Simulation summary

With PBEsol ΔSCF on r2SCAN+rVV10 geometries, we obtain for a surface Hf atom (bonded to 6 O, and to Cl of the adsorbate; 1.1 Å below the adsorbate-free surface's top heavy atom; Hf-O 1.96 to 2.26 Å, Hf-adsorbate Cl 2.83 Å) beside intact adsorbed SiCl4 on hydroxylated monoclinic HfO2(001), with 7.6 bridging OH per nm² (coverage 0.95 per nm²) (remark: its lab check passed, but had no case like this; its calibration, in a metal, may not carry over; less sure for a transition metal in a compound) a Hf 4f7/2 binding energy (referenced to the vacuum level of the adsorbate-free surface, calibrated to one measured line) of 21.01 eV.